WC gives NbWO₄ [Cmmm] an electronic DOS in a window of about ±0.2 eV centered on the Fermi energy of 0.504 states/eV per atom.